r²SCAN gives the point defect B(i) in zinc-blende boron nitride (defect charge of +1) (remark: such values missed their lab check, which had only other elements) an initial-state B 1s core-level binding energy shift relative to the pristine crystal for an atom 0.0 Å from the defect center of -0.82 eV, an initial-state B 1s core-level binding energy shift relative to the pristine crystal for an atom 1.4 Å from the defect center of -0.82 eV, a B 1s core-electron binding energy shift ΔCEBE referenced to defect-free bulk (initial-state model, mean of 4 atoms at a distance of 2.2 Å from the defect centre) of 0.76 eV, an initial-state B 1s core-level binding energy shift relative to the pristine crystal for an atom 2.6 Å from the defect center of 0.97 eV and a B 1s core-electron binding energy shift ΔCEBE referenced to defect-free bulk (initial-state model, mean of 3 atoms at a distance of 2.7 Å from the defect centre) of 0.97 eV.
r²SCAN predicts that Sb on B's site in cubic BAs [F-43m] (charge +2) (remark: such values missed their lab check, which had only other elements) has a B 1s core-electron binding energy shift ΔCEBE referenced to defect-free bulk (initial-state model, mean of 11 atoms at a distance of 3.5 Å from the defect centre) of 0.89 eV.